DFT results

Task: estimate the LAK on r²SCAN geometries result for a Zn atom (bonded to 4 O; to 5 O without the defect; 3.50 Å from the defect) at an O vacancy holding one H (charge -1; as H on metal; the missing O was bonded to 1 In, 2 Ga and 1 Zn; nearest metals Zn at 1.8 Å, Ga at 2.2 Å, Ga at 2.4 Å, In at 2.5 Å and Ga at 2.9 Å) in amorphous InGaZnO4 (remark: such values missed their lab check; a learned potential made the glass; it may ionize in a larger cell; metals trap two of the electrons, and in HSE06 such forms are almost never as stable as charge +1; includes a lasting rearrangement of the glass).
Answer: ⁶⁷Zn NQCC (C_Q) 23.4 MHz

Task: estimate the DFT-HSE06 result for the Os<sub>Si</sub> defect in alpha-quartz SiO<sub>2</sub> (P3<sub>2</sub>21) (net spin 3 μB at charge -1 and 2 μB at charge -2, in a metastable form at charge -1) (remark: such barriers missed their lab check, and real ones can be far lower).
Answer: ΔE<sub>b</sub> for electron capture, q = -1 (classical, from potential energy curves along the configuration coordinate) 0.36 eV and Marcus-theory energy barrier to electron capture, initial charge -1 0.16 eV

Task: estimate the transition-state theory on HSE06-D3(BJ)//r²SCAN+rVV10 result for the reaction O-H* + Ru(EtCp)2 → O-Ru(EtCp)* + EtCpH (Ru(EtCp)2 = bis(ethylcyclopentadienyl)ruthenium) at a full inhibitor layer of trimethoxy(propyl)silane (bound by Si(nPr)(OMe)3 + H* → SiC5H13O2* + CH4O; 2.5 per nm²), less one molecule per cell, on amorphous HfO<sub>2</sub> with 6.7×10¹⁴ OH/cm² (1.19 nm² cell, gas at 10 Pa) (remark: not checked against measurements; a surface atom is drawn up, over an unknown barrier; an unconfirmed saddle; one patch of a glass that a learned potential made; with estimated vibrations).
Answer: Arrhenius activation energy for reaction from the adsorbed state (250 °C) 3.54 eV, log10 of the forward rate constant from the adsorbed state (s⁻¹) at 250 °C -21.6, base-10 logarithm of the reverse rate coefficient in s⁻¹ at 250 °C 8.2 and base-10 logarithm of the reactive sticking coefficient, 250 °C -31.0

Q: What does optB88-vdW//r²SCAN+rVV10 give for an inhibitor layer of N,N-dimethylaniline (bound by PhNMe2 → C8H10N* + ½ H2) on clean Ru(0001) surface (1.57 nm² cell) (remark: r2SCAN+rVV10 missed its lab check on layers' densities and losses)?
A: The stepwise reaction energy per added molecule for a coverage increase from 0 to 0.6 molecules/nm² is -2.65 eV, the stepwise reaction energy per added molecule for a coverage increase from 0.6 to 1.3 molecules/nm² is -2.18 eV, the stepwise reaction energy per added molecule for a coverage increase from 1.3 to 1.9 molecules/nm² is -1.27 eV and the stepwise reaction energy per added molecule for a coverage increase from 1.9 to 2.5 molecules/nm² is 0.77 eV.

Task: estimate the transition-state theory on HSE06-D3(BJ)//r²SCAN+rVV10 with a ωB97M-V cluster correction result for the etch step (*Si)(*SiH)SiF2 → the surface without it + SiF2(g) (SiF2 leaving; once the site has reacted with 1 HF) on slab of Si(110) whose top-layer atoms are each capped with one H (1.25 nm² cell) (remark: r2SCAN+rVV10 missed its lab check on barriers).
Answer: log₁₀[k(25 °C)/s⁻¹] for the barrier-crossing step -24.9, log₁₀[k(250 °C)/s⁻¹] for the barrier-crossing step -8.2 and log₁₀[k(600 °C)/s⁻¹] for the barrier-crossing step 0.6